DFT results

Formula  Symmetry  System  Method  Hole effective mass (harmonic mean over directions) [m_0]  E_strained − E_unstrained [meV atom⁻¹]  Mean in-plane stress (negative in compression) [GPa]
monoclinic Hf2ZrGeO8  P2/m  under biaxial strain of -1% in the (001) plane  r²SCAN  1.941  2.512  -3.195